[RPBE ΔSCF on r2SCAN+rVV10 geometries] clean (001)-oriented C54 TiSi2 surface, surface Ti atom (bonded to H and 8 Si, and to C of the adsorbate; 0.1 Å above the adsorbate-free surface's top heavy atom) beside intact adsorbed GaMe3, at a coverage of 0.64/nm² (remark: its lab check passed, but had no case like this; the thin slab distorts; the surface is metastable, as it has a lower form; its calibration, in a metal, may not carry over; at best metastable, as a reacted form is lower): core-level Ti 2p3/2 binding energy (from the Fermi level, calibrated to one measured line) = 454.00 eV
[r2SCAN+rVV10] (10-14) CoCl2, reaction Co(NH3)* + 2 Cl* → Co vacancy + CoCl2(NH3)(g) at a top Co atom (originally bonded to 5 Cl), 1.49 nm² supercell (remark: not checked against measurements): desorption energy of the etch product = 2.76 eV
[HSE06//r2SCAN+rVV10] O-adsorbed diamond(100) (θ = 7.9 O/nm², clean starting surface: 2×1, symmetric dimers), 1.01 nm² supercell (remark: a rebuilt layer, which a real surface needn't reach; r2SCAN+rVV10 missed its lab check on level shifts; r2SCAN+rVV10's magnetism here may be an artefact): shift of the vacuum level from the unmodified surface (against the potential deep in the slab) = 1.31 eV
[DFT-PBEsol] polar Pca2₁ phase of Hf0.5Zr0.5O2 with 3.12 cat.% Sr and compensating vacancies on 1.56% of O sites, 0 GPa, Zr16Hf15SrO63 quasirandom supercell, single configuration, single domain, 1-axis on the long axis, 3-axis on the polarization vector as defined from cubic fluorite (remark: not checked against measurements): piezoelectric constant e33 = -1.39 C/m², piezoelectric constant e31 = -1.38 C/m², piezoelectric constant e32 = -1.64 C/m², piezoelectric constant e15 = -0.23 C/m², piezoelectric constant e24 = 0.65 C/m²
[DFT (r2SCAN)] amorphous oxide of In and Zn in the atomic ratio 5:1, O atom (bonded to 3 In and 1 Zn; 3.58 Å from the defect) at interstitial H (charge -1; as a hydroxyl; nearest metals Zn at 2.5 Å, In at 2.6 Å, In at 2.8 Å, In at 2.9 Å and In at 2.9 Å) (remark: such values missed their lab check; a learned potential made the glass; it may ionize in a larger cell; metals trap two of the electrons, and in HSE06 such forms are almost never as stable as charge +1; includes a lasting rearrangement of the glass): quadrupole coupling C_Q of ¹⁷O = -2.03 MHz, field-gradient asymmetry η = 0.82
[RPBE//rev-vdW-DF2] reaction step from AlH3Cl* and MoO2Cl* to MoHO2Cl* and AlH2Cl* on the Mo(110) facet (remark: this method puts whole depositions too far uphill; a bond is so stretched that an adsorbate may be little more than its pieces): reaction energy (each species adsorbed separately) = -0.50 eV
[LAK on r2SCAN geometries] amorphous In-Ga-Zn oxide (In:Ga:Zn = 4:1:1), In atom (bonded to 5 O; to 6 O without the defect; 2.27 Å from the defect) at an O vacancy (charge 0; the missing O was bonded to 3 In and 1 Ga; nearest metals Ga at 1.5 Å, In at 1.8 Å, In at 2.3 Å, In at 2.8 Å and In at 3.8 Å) (remark: such values missed their lab check, which had only other elements; a learned potential made the glass): quadrupole coupling C_Q of ¹¹⁵In = -109 MHz
[HSE06 on r2SCAN geometries] a-InGaZnO (In:Ga:Zn = 3:1:1), O atom (bonded to 2 In and 2 Zn; 3.29 Å from the defect) at interstitial H (charge +1; as a hydroxyl; nearest metals Zn at 2.4 Å, Zn at 2.4 Å, In at 2.6 Å, Zn at 2.8 Å and Zn at 2.9 Å) (remark: such values missed their lab check; a learned potential made the glass): quadrupole coupling C_Q of ¹⁷O = -1.71 MHz
[DD-PBE0] self-trapped holes (a peroxide at charge +2) in amorphous In-Ga-Zn oxide (In:Ga:Zn = 1:2:1), on atoms within a few Å of an O site at the top of the valence band, originally bonded to Ga at 1.78 Å, Zn at 1.96 Å, In at 2.02 Å, Fermi level at the conduction band minimum, against the perfect film (remark: a learned potential made the glass; not checked against measurements, and a related check on crystals missed; one site in one model; includes a lasting rearrangement of the glass): formation energy (charge +2) = 4.40 eV
[HSE06+D3(BJ)] O-Hf3 dangling bond near the amorphous-HfO2/monolayer-MoS2 heterointerface, 1.8 Å into the amorphous HfO2 from interface 1, total charge 0, reaction: O-H + H′2 → O-H′ + HH′ (remark: one path at one site in one model; not checked against measurements): energy of the initial state relative to the neutral passivated site alone and H2 in the gas = 0.10 eV, energy of the transition state relative to the neutral passivated site alone and H2 in the gas = 0.98 eV, energy of the final state relative to the neutral passivated site alone and H2 in the gas = 0.19 eV
[scalar-relativistic LDA] pair of neutral Cu and Y atoms in vacuum, lowest-energy state found, zero impact parameter, as a function of c.m. collision energy (remark: not checked against measurements): distance of closest approach (at 1 eV) = 1.779 Å, distance of closest approach (at 3 eV) = 1.678 Å, distance of closest approach (at 10 eV) = 1.487 Å, distance of closest approach (at 30 eV) = 1.273 Å, distance of closest approach (at 100 eV) = 1.023 Å, distance of closest approach (at 300 eV) = 0.805 Å
[DD-PBE0 on HSE06 geometries] 4H-SiC, carbon–vacancy defect pair (CSi–VSi), 4H polytype, charge -2, spin 1, on the hexagonal site of Si and the quasi-cubic site of Si, about C1 symmetry, nucleus: Si with 4 C at 1.87 to 1.91 Å, 1.89 Å from the atom with the most spin, mean of 2 alike (remark: the isotropic part lacks core polarization): isotropic ²⁹Si hyperfine coupling a = 16.6 MHz, axial ²⁹Si hyperfine coupling b (A∥ = a + 2b) = 0.42 MHz